Computed values

PBEsol ΔSCF on r2SCAN+rVV10 geometries gives a Ru atom (in C5H5Ru; bonded to 5 C, and to 3 Ru of the surface) of the adsorbed product of the step RuCp2 → Ru(C5H5)* + C5H5* on bare Ru(0001) slab (at a coverage of 0.99/nm²) (remark: its lab check passed, but had no case like this; the product may have lower forms; less sure for a transition metal in a compound) a BE(Ru 3d5/2) relative to the Fermi edge with single-line experimental calibration of 279.79 eV and an EB(Ru 3d5/2) − EB(substrate Ru 3d5/2) of -0.20 eV.